At the GGA-PBEsol level, GaS$_{4}$Y$_{4}$Zr (I4/m, no. 87) shows a magnetization M of 0.00 μ_B/atom.